Q: What does DFT-PBEsol give for a lone O ad-atom on Ru(10-10)?
A: The nearest-neighbour distance to Ru at the preferred adsorption site is 2.01 angstrom, the vertical distance above the outermost atom of the clean surface, at the minimum-energy site is 1.09 angstrom, the Bader charge in the ground-state adsorption site is -0.83 e and the size of the adatom's Hirshfeld spin moment at its lowest-energy binding site is 0.00 Bohr magnetons.